Calculated properties

Calculations on the band of the antisymmetric W-F stretch of F bonded to Mo and W (the higher in wavenumber of 2 such; one mode per cell) at the reacting site before the step WF4* → WF3* + F* (earlier: WF6 dissociates at its bond to F, then the fragment gives F to the face) on bare Mo(110) (1.1 nm² cell) with r2SCAN+rVV10 yield an average length of the stretching bonds of 1.956 Å and an axial component of the bond's Cartesian interatomic force constant of 14.6 eV/Å².
Calculations on the band of the antisymmetric W-C stretch of C bonded to O and W (one mode per cell) at the reacting site before the step W(CO)5* → W(CO)4* + CO* (earlier: W(CO)6 dissociates at its bond to CO) on Ru(0001) (clean) (A_cell = 1.0 nm²) with r2SCAN+rVV10 yield an average length of the stretching bonds of 2.034 Å, an axial component of the bond's Cartesian interatomic force constant of 8.6 eV/Å² and a contribution of the assigned motion to the band of 72 %.